DFT results

crystal, space group, system, functional, a* (CIE 1976 L*a*b*), CIELAB b*, metric chroma (C*), fraction of incident solar radiation absorbed by a flat surface [%], daylight transmittance at a film thickness of 10 nm [%], photon-energy span of the hyperbolic band [eV]
LaSrTe2, P-3m1, "wavelength: 633, thickness: 10", r2SCAN, 8, -12, 14, 68, 83, 0.25